Calculated properties

crystal; symmetry; theory; lowest optical-branch frequency at the BZ center (negative for an imaginary mode) [cm-1]
AgHg₂ScSe₄; #121; PBEsol; 17.74